r²SCAN+rVV10 predicts that the Nb(Se) defect (site 1 of 2) in β-SeO₂ in Pmc2₁, #26 (1/8 substitution) has a ⟨dNN⟩ (dopant site, 3-fold coordination) of 2.004 Å and a relative change in volume per atom of 1.449 %.
PBEsol+SOC predicts that Y2FeAl2Ga4 in I4/mmm has a net spin moment of 0.16 μB per atom.